Formula	Space group	Functional	Net spin moment (with spin-orbit coupling) [μB per formula unit]
Y7Au3	P63mc	r2SCAN	2.29